DD-PBE0 on HSE06 geometries gives substitutional Ga on the Al site next to H at an interstitial site in α-alumina [No. 167] (charge 0, spin 1/2, about C3 symmetry, nucleus: Al with 6 O at 1.85 to 1.98 Å, 3.67 Å from the atom with the most spin, mean of 3 alike, the higher in isotropic coupling's size of 2 such) (remark: this charge is never the stable one) an aluminum-27 nuclear quadrupole coupling eQV_zz/h of 2.24 MHz and an atomic spin population (Voronoi partitioning) of 0.002 electrons.

PBEsol on HSE06 geometries gives Hf on Al's site next to interstitial H in wurtzite AlN [P63mc] (charge -1, spin 1/2, about C1 symmetry, nucleus: Al with 4 N at 1.88 to 1.90 Å, 3.2 Å from the atom with the most spin) (remark: the sign means little, as η is near 1) an aluminum-27 nuclear quadrupole coupling eQV_zz/h of 1.88 MHz.